{"compound": "zinc-blende gallium arsenide", "space_group": "F-43m, #216", "system": "Ir at an interstitial site, most favourable atomic arrangement for each defect charge", "method": "DD-r²SCAN", "remark": "the spin is unsure", "transition level above valence band (+1/0) [eV]": 0.46, "pressure coefficient of the transition level's height above the valence band (+1/0) [meV/GPa]": -7, "pressure coefficient of the transition level's depth below the conduction band (+1/0) [meV/GPa]": 121}
{"compound": "CuAu-I ordered In0.5Ga0.5As", "system": "substitutional Ru on the Ga site, net magnetization 0 μB (q = +1), 1 μB (q = 0)", "method": "HSE06 hybrid DFT", "remark": "such barriers missed their lab check, and real ones can be far lower", "classical capture barrier from the configuration-coordinate curves (electron capture at charge +1) [eV]": 0.00, "Marcus capture barrier (electron capture at charge +1) [eV]": 0.00, "classical capture barrier from the configuration-coordinate curves (hole capture at charge 0) [eV]": 0.09, "Marcus capture barrier (hole capture at charge 0) [eV]": 0.09}
{"compound": "bare hexagonal La2O3(0001)", "system": "ordered monolayer of the phosphonic acid C6H7O3P (R-PO(OH)2 → RPO3H* + H*, R = phenyl, H* on a surface anion), 3.74 molecules per nm², 2 per cell", "method": "r²SCAN+rVV10 on rev-vdW-DF2 geometries", "remark": "this kind of calculation missed its lab check; such changes were mostly too negative; protons moved, so the layer isn't quite the equation's product; includes a rearrangement of the surface", "change in work function on coating (the step in the vacuum level, with no band bending) [eV]": -0.14}
{"compound": "Ni (nickel)", "space_group": "Fm-3m, #225", "system": "self-supporting film (orientation (111), thickness 2.2 nm), 11-layer slab", "method": "RPBE on rescaled PBEsol geometries", "density of states at the Fermi level [states/(eV atom)]": 1.75}
{"compound": "anatase TiO2 (I41/amd) with Si on 6.25% of the Ti sites (1.8×10²¹ cm⁻³)", "system": "periodic array of neutral dopants, at the undoped r2SCAN lattice, no spin-orbit coupling", "method": "HSE06 on r²SCAN geometries", "remark": "not checked against measurements", "number of free carriers per dopant in the host's bands": 0.00, "theoretical band gap of the undoped host [eV]": 3.605}
{"compound": "the reactant complex of the gas-phase insertion Ta(CH3)3Cl2 + SiF2 → Ta(SiF2CH3)(CH3)2Cl2", "system": "singlet", "method": "r²SCAN-D4//ωB97X-D3(BJ)", "remark": "not checked against measurements", "enthalpy at 298 K relative to the separated reactants [kJ/mol]": -19.6}
{"compound": "low-density a-InGaZnO4 (ρ = 5.53 g/cm³)", "system": "O atom (bonded to 1 Ga and 2 Zn; 3.21 Å from the defect) (the higher in coupling of 2 such) at two interstitial H from a split H2 (charge 0; as one H on metal and a hydroxyl; the metals nearest to either H are Zn at 1.7 Å, Zn at 1.7 Å, Zn at 2.3 Å, Ga at 2.4 Å and Ga at 2.6 Å)", "method": "r2SCAN meta-GGA", "remark": "such values missed their lab check; a learned potential made the glass", "quadrupole coupling C_Q of ¹⁷O [MHz]": 5.66, "field-gradient asymmetry η": 0.44}
{"compound": "wet-etch step in which aqueous HF breaks the In-O bond of In(OH)2(H2O)-OZn(OH)(H2O)2 (cluster model of an IGZO- or ITO-type oxide of In, Ga, Zn or Sn)", "system": "3 additional explicit water molecules, 1 M etchant, pathway in which the metal first binds the incoming group", "method": "r²SCAN-D4/SMD//B3LYP-D4", "remark": "this method missed its lab check; the metal has fewer neighbors than in many solids, so may react far more easily than its film; the metal may hold too few waters; ωB97M-V's barriers on metals are below measured ones; forms with a further bridge, which can be much lower, were left out", "Gibbs energy barrier at 25 °C (largest rise from the reactants or any minimum reached first) [kJ/mol]": 32.1, "log10 of the Eyring rate per bond in s⁻¹ (25 °C, 1 mol/L of etchant)": 7.2}
{"compound": "fluorinated monoclinic HfO2(-111), with 18.3 F per nm²", "system": "surface Hf atom (bonded to 4 O and 4 F; 2.4 Å below the adsorbate-free surface's top heavy atom; one of 3 alike) beside intact adsorbed Sn(NMe2)4, coverage 0.76 per nm²", "method": "r²SCAN ΔSCF on r²SCAN+rVV10 geometries", "remark": "its lab check passed, but had no case like this; the surface is metastable, as it has a lower form; its calibration, in a metal, may not carry over; a bond of the surface opens; less sure for a transition metal in a compound", "core-level Hf 4f7/2 binding energy (from the vacuum level of the adsorbate-free surface, calibrated to one measured line) [eV]": 24.61}
{"compound": "O vacancy next to 2 substitutional N on 2 neighboring O sites, near the interface of amorphous HfO2 on amorphous In3GaZn2O8", "system": "at a depth of 0.5 Å in amorphous In3GaZn2O8 from interface 1", "method": "r2SCAN meta-GGA", "remark": "one site in one model; one charge is only metastable; involves a charge at which two N have bonded as N2 or its anion; the defect moves or rebonds away from this site; a nearby site is lower; a lower state of another sort isn't counted; the same calculation in HSE06 missed its lab check", "transition level above valence band of amorphous In3GaZn2O8 (+5/+4) [eV]": 3.14}
{"compound": "amorphous multicomponent oxide with In, Ga and Zn cations in a mole ratio of 2:1:2", "system": "O atom (bonded to 1 In and 2 Zn; 2.98 Å from the defect) at interstitial H (charge -1; as H on metal; nearest metals In at 1.8 Å, Zn at 1.9 Å, Ga at 2.7 Å, Zn at 2.8 Å and In at 3.6 Å)", "method": "r2SCAN meta-GGA", "remark": "such values missed their lab check; a learned potential made the glass; usually not the lowest form at this charge; includes a lasting rearrangement of the glass", "quadrupole coupling C_Q of ¹⁷O [MHz]": 5.46, "field-gradient asymmetry η": 0.47}
{"compound": "polar orthorhombic HfO2 (space group Pca2_1) with 3.12% of the cations replaced by Si and 3.12% by Ce", "system": "cell relaxed to zero stress, single Hf30SiCeO64 SQS, all units switched together through Pbcm, oxygen penetrating the cation planes", "method": "r²SCAN+rVV10", "remark": "not checked against measurements", "switching barrier [meV per formula unit]": 172.7, "energy of the reversed state relative to the start, with the dopants left in place [meV per formula unit]": 1.1, "spontaneous polarization (half the charge switched along c) [μC/cm²]": 73.9}
{"compound": "NbN (niobium nitride)", "space_group": "P-6m2, #187", "system": "substitutional Au on the Nb site", "method": "PBEsol on r²SCAN geometries", "remark": "not checked against measurements", "solution energy (against bulk Au and bulk Nb) [eV]": 5.38}
{"compound": "free-standing (101)-oriented anatase TiO2 film (I41/amd, 6 cation layers thick)", "system": "2×1 in-plane supercell, bare slab, 2 Dy replacing Ti plus 1 O vacancy in a 39 Å² cell, dopants in the topmost cation layer", "method": "r²SCAN+rVV10", "remark": "this method missed its lab check", "segregation energy from the film's middle (negative if favorable) [eV per Dy]": -0.370}
{"compound": "Cu(cyclo[CCHCHCHCH])(P(CH3)3) adsorbed on Al/Cu-terminated θ-CuAl2(101)", "method": "RPBE//rev-vdW-DF2", "remark": "the same calculation in rev-vdW-DF2 missed its lab check", "formation energy (against Cu(s), CH4(g), PH3(g) and H2(g)) [eV]": 8.26}
{"compound": "diffusion of the O interstitial or interstitialcy along the (11-22) twin boundary in WC-type TaN", "method": "r2SCAN meta-GGA", "remark": "not checked against measurements", "migration barrier (along [1-100]) [eV]": 2.54, "migration barrier (along [11-2-3]) [eV]": 0.49, "migration barrier in the easiest direction minus the bulk's [eV]": -3.77, "migration barrier in the easiest direction minus the bulk's, plus the segregation energy [eV]": -7.64}
{"compound": "TS4 for the aqueous cleavage of the Si-O bond in the Si(OH)F2-OSiH3 cluster model of SiO2 by F⁻", "system": "4 further explicit waters, etchant at 1 mol/L, associative path; at this point: H transfer", "method": "B3LYP-D4/C-PCM", "Si-O distance (bond to the leaving group) [Å]": 1.846, "magnitude of the imaginary frequency [cm-1]": 379}
{"compound": "sapphire (alumina)", "system": "substitutional Y on the Al site complexed with substitutional C on the Al site, most favourable atomic arrangement for each defect charge", "method": "DD-r²SCAN", "remark": "the supercell may bias an open shell's anisotropy; not checked against measurements", "lowest principal value of the elastic dipole (positive if it expands the crystal) (charge 0) [eV]": 14.9, "middle principal value of the elastic dipole (positive if it expands the crystal) (charge 0) [eV]": 22.6, "highest principal value of the elastic dipole (positive if it expands the crystal) (charge 0) [eV]": 31.1}
{"compound": "amorphous In-Ga oxide (In:Ga = 2:1)", "system": "Ga atom (bonded to 4 O at 1.83 to 1.89 Å) (the lower in coupling of 2 such), defect-free, quenched sample 3", "method": "HSE06 on r²SCAN geometries", "remark": "such values missed their lab check; a learned potential made the glass", "quadrupole coupling C_Q of ⁷¹Ga [MHz]": -16.8}
{"compound": "Rh (rhodium)", "space_group": "Fm-3m, #225", "system": "indium atoms randomly occupying rhodium lattice sites, c = 12.0/100 per lattice site", "method": "DFT (PBEsol)", "density of states at the Fermi level [states/(eV atom)]": 1.2}
{"compound": "O diffusion along the Σ17 (530)[001] symmetric tilt grain boundary in bcc Mo", "method": "r2SCAN meta-GGA", "remark": "this method missed its lab check", "segregation energy from its most stable site in bulk Mo (negative if bound) [eV]": -2.29}
{"compound": "gaseous InCl3(OMe2)", "system": "name: trichloro(dimethyl ether)indium", "method": "G0W0@ωB97X-D3(BJ)//ωB97X-D3(BJ)", "remark": "not checked against measurements", "binding energy of occupied level 2 (counted from the highest, with levels of like energy grouped) [eV]": 11.5, "binding energy of occupied level 3 (counted from the highest, with levels of like energy grouped) [eV]": 11.8, "binding energy of occupied level 4 (counted from the highest, with levels of like energy grouped) [eV]": 12.3, "binding energy of occupied level 5 (counted from the highest, with levels of like energy grouped) [eV]": 12.6, "binding energy of occupied level 6 (counted from the highest, with levels of like energy grouped) [eV]": 12.7, "binding energy of occupied level 7 (counted from the highest, with levels of like energy grouped) [eV]": 13.8}
{"compound": "uncoated beta-Ga2O3(010)", "system": "ordered monolayer of the alcohol C8H18O (R-OH → RO* + H*, R = octyl, H* on a surface anion)", "method": "rev-vdW-DF2", "remark": "not checked against measurements; the uncoated surface has a lower, rebuilt form; a small difference, which magnifies errors; at one density or more, includes a rearrangement of the surface", "reaction energy per added molecule (on going from 1.46 to 2.91 per nm², negative if favourable) [eV]": -1.9, "reaction energy per added molecule (on going from 2.91 to 4.37 per nm², negative if favourable) [eV]": -2.1}
{"compound": "(111)-oriented silicon in which every top surface atom carries one H atom", "system": "etch step (*Si)GeI3 + H2O(g) → *SiH + GeI3(OH)(g) (H2O breaking the last Ge-Si back bond), cell area 1.15 nm²", "method": "transition-state theory on RPBE//r²SCAN+rVV10", "remark": "r2SCAN+rVV10 missed its lab check on barriers; a lower path may exist; a structure isn't fully relaxed", "log10 of the rate of crossing the barrier in s⁻¹ (from the gas at 1 Torr, per free site, 25 °C)": -27.6, "log10 of the rate of crossing the barrier in s⁻¹ (from the gas at 1 Torr, per free site, 250 °C)": -14.6, "log10 of the rate of crossing the barrier in s⁻¹ (from the gas at 1 Torr, per free site, 600 °C)": -7.5}